With GW (G0W0@r2SCAN), we obtain for silicon dioxide (space group No. 72) a computed band gap of 9.60 eV. Experiment gives SiO2 (quartz, P3121) a band gap of 9.0 eV (approximate). With r²SCAN, we obtain for Cu1 Ni2 Te4 (space group No. 227) an elastic constant (C11) of 106 GPa, an elastic constant (C12) of 58.9 GPa and an elastic constant (C44) of 29.3 GPa. With r²SCAN, we obtain for Ga4 Ni1 Pt3 Sr2 (space group No. 115) a reflectance (450 nm) of 58 %, a reflectance (550 nm) of 62 %, a reflectance (633 nm) of 66 % and a reflectance (650 nm) of 66 %. Calculations on Ca1 P2 Sn2 (space group No. 166) with r2SCAN+rVV10 yield an interband ε2 (0.5 eV) of 0.75, an interband ε2 (0.75 eV) of 3.3, an interband ε2 (1 eV) of 5.9, an interband ε2 (1.25 eV) of 10, an interband ε2 (1.5 eV) of 12 and an interband ε2 (2 eV) of 12. With r²SCAN, we obtain for Al1 La2 (space group No. 189) a plasma frequency of 1.79 eV, a rms Fermi velocity of 2.32 ×10⁵ m/s, a resistivity times mean free path of 38.9 ×10⁻¹⁶ Ω m², a lowest plasma frequency of 1.43 eV, a highest plasma frequency of 2.35 eV and a resistivity times mean free path along best axis of 22.6 ×10⁻¹⁶ Ω m². Calculations on the 119Sn Mössbauer spectrum of Sr2IrSn2 (space group C2/m) with r²SCAN yield a mean isomer shift against CaSnO3 or SnO2 of 1.90 mm/s. Calculations on Ag1 Au1 Pd2 (space group No. 74) with r²SCAN yield a reflectance (450 nm) of 51 %, a reflectance (550 nm) of 57 %, a reflectance (633 nm) of 61 % and a reflectance (650 nm) of 62 %. Calculations on Be1 Mn1 O5 Pa1 (space group No. 15) with r2SCAN+U yield a sizes of spin moments (with spin-orbit coupling, Mn) of 3.30 μB and a net spin moment (with spin-orbit coupling) of 4.00 μB per formula unit. With r²SCAN, we obtain for Au2 Fr1 Rb1 (space group No. 38) an electron density of states mass of 0.55 m_e, an effective density of conduction states at 300 K of 1e+19 per cm³, a distance to the next conduction band of 1.50 eV, a hole mass of 0.39 m_e, a hole density of states mass of 0.67 m_e and an effective density of valence states at 300 K of 1.4e+19 per cm³. With r²SCAN, we obtain for H1 Na3 Po1 (space group No. 221) a formation energy of -0.71 eV per atom. Calculations on MnBr2 (space group R-3m) with r2SCAN+U+rVV10 yield an energy above hull of 0.0 meV/atom and a density of 4.41 g/cm³. In the lab, MnBr2 (P-3m1) shows a density of 4.385 g/cm³ (298 K, specific gravity 25/4 C). With r²SCAN, we obtain for Nb6AuAl (space group Pm-3) a mean spins with what they induce (Nb) of 0.32 μB. Calculations on Mn2InPaO6 (space group R3) with HSE06 yield a sizes of the largest moments within atomic spheres (Mn) of 4.17 μB. With r²SCAN, we obtain for 119Sn Mössbauer spectroscopy of Ag5 In1 Sn2 (space group No. 139) an isomer shift against CaSnO3 or SnO2 (Sn) of 2.31 mm/s, a quadrupole splitting (Sn) of 0.14 mm/s, a field gradient Vzz (Sn) of -1.54 ×10²¹ V/m² and a field gradient's asymmetry (Sn) of 0.94. Calculations on praseodymium sesquioxide (space group No. 206) with HSE06 (remark: 4f levels left out) yield a computed band gap of 5.03 eV. When Pr2O3 (phase not stated) is measured, the band gap is 3.8 eV. With r²SCAN, we obtain for Pd4 Y3 (space group No. 148) an interband ε2 (3 eV) of 11 and an interband ε2 (5 eV) of 7.0. With r²SCAN, we obtain for ordered VGa0.25Al0.75 (space group No. 12) a magnetic moment of 0.00 μB per atom. With r²SCAN, we obtain for Hf2Cr3Co (space group C2/m) a plasma frequency of 2.99 eV, a rms Fermi velocity of 2.71 ×10⁵ m/s, a resistivity times mean free path of 16.9 ×10⁻¹⁶ Ω m², a lowest plasma frequency of 2.62 eV, a highest plasma frequency of 3.28 eV and a resistivity times mean free path along best axis of 14.6 ×10⁻¹⁶ Ω m². Calculations on Cr4N (space group I41md) with r²SCAN yield a log moment slope with log volume of 1.40 and a hydrostatic bulk modulus of 117 GPa. With r2SCAN+rVV10, we obtain for C7H5Cl2N3 (space group No. 2) a mean Bader basin volume (C) of 9.4 Å³, a mean Bader basin volume (H) of 5.1 Å³, a mean Bader basin volume (N) of 14.1 Å³ and a mean Bader basin volume (Cl) of 29.8 Å³. Calculations on 121Sb Mössbauer spectroscopy of Ge1 Sb7 Zr4 (space group No. 6) with r²SCAN yield a mean isomer shift against InSb of 0.13 mm/s. With r2SCAN + SOC, we obtain for Mn1 Ni2 Si1 (space group No. 225) a spin magnetisation of 1.11 T. Calculations on MgCrF5 (space group P21/c) with r2SCAN+U yield an electron density of states mass of 6.8 m_e, an effective density of conduction states at 300 K of 4.5e+20 per cm³, a distance to the next conduction band of its spin of 0.00 eV, a distance to the conduction bottom of the other spin of 1.28 eV, a hole mass of 11 m_e and a hole density of states mass of 6.6 m_e. With r2SCAN+rVV10, we obtain for Ba5 Bi5 Sn2 (space group No. 12) a states at the Fermi level of 0.32 per eV per atom.